* model of the nitrided Si(001)–SiO$_2$ interface, Si atom (bonded to 3 O at 1.61 to 1.63 Å and 1 Se at 2.22 Å; bonded to the added Se; 1.7 Å into the amorphous SiO2 from the interface) at an N dangling bond (backed by two Si) with Se in place of the N (charge 0; 2.1 Å into the amorphous SiO2 from the interface) in a stack: r2SCAN ΔSCF on HSE06 geometries (remark: atoms' shifts narrowly missed their lab check; one small model of the interface; the frozen core made Si's shifts 12% too large in test molecules) Si 2p binding energy shift with respect to the same atom without the defect -0.02 eV